DFT results

| formula | case | theory | remark | initial-state Zn 1s core-level shift (CLS) from the mean Zn binding energy in the defect-free film [eV] | change in the atom's initial-state Zn 1s binding energy on introducing the defect [eV] |
|---|---|---|---|---|---|
| amorphous gallium zinc oxide with an atomic Ga:Zn ratio of 1:2 | Zn atom (bonded to 4 O; 3.92 Å from the defect) at an O vacancy holding one H (charge -1; as H on metal; the missing O was bonded to 1 Ga and 3 Zn; nearest metals Zn at 1.8 Å, Zn at 1.9 Å, Ga at 2.3 Å, Zn at 2.4 Å and Zn at 3.3 Å) | r2SCAN | not checked against measurements; a learned potential made the glass; metals trap two of the electrons, and in HSE06 such forms are almost never as stable as charge +1; includes a lasting rearrangement of the glass; without the cell's charged background, about 0.2 eV higher per unit of positive charge; with the core hole its sign may differ | 0.15 | -0.32 |
| amorphous 4:2:3 indium-gallium-zinc oxide | Zn atom (bonded to 3 O and 1 H; to 4 O without the defect; 1.59 Å from the defect) at an O vacancy holding one H (charge -1; as H on metal; the missing O was bonded to 1 In, 1 Ga and 2 Zn; nearest metals Zn at 1.6 Å, Ga at 1.7 Å, Zn at 2.0 Å, In at 2.6 Å and Zn at 3.2 Å) | r2SCAN | not checked against measurements; a learned potential made the glass; it may ionize in a larger cell; metals trap two of the electrons, and in HSE06 such forms are almost never as stable as charge +1; without the cell's charged background, about 0.2 eV higher per unit of positive charge; with the core hole its sign may differ | 0.62 | 0.72 |
| amorphous 1:1:2 indium-gallium-zinc oxide | Zn atom (bonded to 3 O and 1 H; to 4 O without the defect; 1.87 Å from the defect) at an O vacancy holding one H (charge +1; as H on metal; the missing O was bonded to 2 Ga and 1 Zn; nearest metals Ga at 1.7 Å, Zn at 2.1 Å, Ga at 2.4 Å, Zn at 3.5 Å and Zn at 3.6 Å) | r2SCAN | not checked against measurements; a learned potential made the glass; without the cell's charged background, about 0.2 eV higher per unit of positive charge; with the core hole its sign may differ | 0.89 | 0.84 |
| amorphous In-Zn oxide (In:Zn = 1:5) | Zn atom (bonded to 4 O; 3.73 Å from the defect) at an O vacancy holding two H (charge +2; as one H on metal and a hydroxyl; the missing O was bonded to 2 In and 2 Zn; nearest metals Zn at 1.9 Å, Zn at 1.9 Å, In at 2.6 Å, In at 2.9 Å and Zn at 3.3 Å) | r2SCAN | not checked against measurements; a learned potential made the glass; without the cell's charged background, about 0.2 eV higher per unit of positive charge; with the core hole its sign may differ | 0.18 | 0.31 |
| amorphous In-Ga-Zn oxide (In:Ga:Zn = 1:4:1) | Zn atom (bonded to 4 O; 2.59 Å from the defect) at interstitial H (charge -1; as H on metal; nearest metals Ga at 1.7 Å, Zn at 1.9 Å, Zn at 2.6 Å, Ga at 3.1 Å and Ga at 3.3 Å) | r2SCAN | not checked against measurements; a learned potential made the glass; usually not the lowest form at this charge; without the cell's charged background, about 0.2 eV higher per unit of positive charge; with the core hole its sign may differ | 0.28 | 0.34 |
| InGaZnO4 (amorphous) | Zn atom (bonded to 4 O; 3.21 Å from the defect) at an O vacancy with one H 3.5 Å away (charge -1; as H on metal; the missing O was bonded to 3 In and 1 Zn; the metals nearest to the vacant site are Zn at 1.5 Å, Zn at 1.7 Å, Zn at 1.8 Å, Zn at 2.4 Å and Zn at 3.2 Å) | r2SCAN | not checked against measurements; a learned potential made the glass; metals trap two of the electrons, and in HSE06 such forms are almost never as stable as charge +1; includes a lasting rearrangement of the glass; without the cell's charged background, about 0.2 eV higher per unit of positive charge; with the core hole its sign may differ | -0.34 | 0.17 |
| amorphous indium zinc oxide with an atomic In:Zn ratio of 1:2 | Zn atom (bonded to 4 O; 3.96 Å from the defect) at an O vacancy (charge 0; the missing O was bonded to 2 In and 1 Zn; nearest metals Zn at 1.6 Å, In at 1.7 Å, In at 1.8 Å, In at 3.3 Å and Zn at 3.6 Å) | r2SCAN | not checked against measurements; a learned potential made the glass; with the core hole its sign may differ | 0.19 | 0.02 |
| amorphous In-Ga-Zn oxide (In:Ga:Zn = 3:1:1) | Zn atom (neighbours O at 1.94, 1.95 and 1.99 Å; H at 1.70 Å; nearest metal In at 3.04 Å; 1.7 Å from the defect) at an O vacancy holding one H (charge -1; as H on metal; the missing O was bonded to 2 In and 2 Zn; nearest metals Zn at 1.8 Å, Zn at 1.9 Å, In at 2.1 Å, In at 2.6 Å and Zn at 3.7 Å) | r2SCAN | not checked against measurements; a learned potential made the glass; it may ionize in a larger cell; metals trap two of the electrons, and in HSE06 such forms are almost never as stable as charge +1; without the cell's charged background, about 0.2 eV higher per unit of positive charge; with the core hole its sign may differ | 0.67 | 0.79 |